Calculated properties

DD-PBE0 on HSE06 geometries predicts that a complex of an O vacancy defect and a N atom occupying an O lattice site in cubic Y2O3 (charge +2, spin 1/2, about C1 symmetry, nucleus: N with 4 Y at 2.21 to 2.89 Å, part of the defect and with the most spin) has an isotropic ¹⁴N hyperfine coupling a of 14.9 MHz, an axial ¹⁴N hyperfine coupling b (A∥ = a + 2b) of 36.1 MHz, a quadrupole coupling eQVzz/h of ¹⁴N of 6.26 MHz and a net spin on the atom (in its Voronoi cell) of 0.876 electrons.
r2SCAN with a full core hole gives an O atom (neighbours Ga at 2.08 Å (which has 4 O), In at 2.09 Å (5 O), In at 2.14 Å (5 O), In at 2.50 Å (6 O); 2.47 Å from the defect) at an O vacancy (charge +2; the missing O was bonded to 1 In, 1 Ga and 1 Zn; nearest metals Ga at 2.2 Å, In at 2.5 Å, Zn at 2.6 Å, In at 3.1 Å and Ga at 3.5 Å) in amorphous 3:2:1 indium-gallium-zinc oxide (remark: such values missed their lab check; a learned potential made the glass) a shift of the onset of the O K-edge absorption (relative to the same atom without the defect) of 0.06 eV and a shift of the centroid of the O K-edge absorption (relative to the same atom without the defect) of -0.04 eV.
DFT-PBEsol gives a complex of a C vacancy defect and a B atom occupying a C lattice site in rock salt TaC (space group Fm-3m, no. 225) (minimum-energy geometry along the jump path) (remark: a rival form or path lies close; not checked against measurements) a relaxation volume of 0.1 Å³.
PBEsol + Landauer transport gives Ta at the Σ3(111)[1-10] coherent twin boundary in fcc Ir (sitting substitutionally on Ir positions, solute excess counted as 1.3 solute atoms per nm²) (remark: the same calculation in r2SCAN missed its lab check on pure metals' clean boundaries; may not be converged) a specific resistance added to the clean boundary's of 0.0818 fΩ m², a specific resistance of 0.178 fΩ m², a mean electron reflection probability of 25.5 % and a Landauer conductance per area of 1.428 ×10¹⁵ S/m².
r2SCAN molecular dynamics gives one impact of a neutral 25 eV Ar atom on β-phase Si3N4(0001) with NH2 at 6.0 and NH at 6.0 per nm², following replacement of 4.0 NH2 per nm² with Cl (along the surface normal, aiming point 0.1 Å from the uppermost Si atom, trajectory missing H 0.8 Å above the top by 0.53 Å and N at the top by 0.93 Å, 0 K slab, depth d > 0 below the host's highest atom, d < 0 above it) (remark: the total energy wasn't well conserved; one trajectory, not a mean) a kinetic energy of the slab (at 35 fs) of 8.86 eV, a kinetic energy of the slab (at 46.2 fs) of 6.58 eV, a kinetic energy of the slab (at 92.8 fs) of 8.79 eV, a kinetic energy of the slab (at 107.6 fs) of 8.91 eV, a kinetic energy of the slab (at 120.8 fs) of 9.36 eV and a kinetic energy of the slab (at 146.6 fs) of 8.01 eV.
HSE06+rVV10 on r2SCAN+rVV10 geometries predicts that Hf adatom on freestanding 1H-MoS2 (monolayer) with one Mo atom substituted by Re (remark: the same calculation in r2SCAN+rVV10 missed its lab check) has an energy relative to the free atom (at the transition state for passing through) of -2.78 eV and an energy relative to an adatom on the pristine sheet (at the transition state for passing through) of -0.15 eV.
harmonic transition-state theory on optB88-vdW//rev-vdW-DF2 predicts that the bond scission of adsorbed BHBr2 that gives BBr2* and H* on tungsten (110) (remark: the same calculation in rev-vdW-DF2 missed its lab check on barriers) has a log10 of the backward rate constant in s⁻¹ (300 °C, per site at unit coverages) of 8.7.
a mean-field microkinetic model on r2SCAN+rVV10//rev-vdW-DF2 (worse than guessing on published processes) predicts that thermal (non-plasma) ALD of TiSi2 on the Si/Ti-terminated C54-TiSi2(131) surface (lattice axes a < b < c), TiF4 first, then SiCl4, then H2 (doses: 10 Pa for 2 s then 100 Pa for 10 s then 100 Pa for 10 s, with 5 s purges) (remark: this model missed its lab check; some by-products' volatility is assumed; no growth of TiSi2; that may be false, as this functional puts deposition too far uphill) has a net Si growth per cycle (100 °C) of 0.00 atoms/nm², a net Ti growth per cycle (100 °C) of 0.00 atoms/nm², a net Si growth per cycle (200 °C) of 0.00 atoms/nm², a net Ti growth per cycle (200 °C) of 0.00 atoms/nm², a net Si growth per cycle (300 °C) of 0.00 atoms/nm² and a net Ti growth per cycle (300 °C) of 0.00 atoms/nm².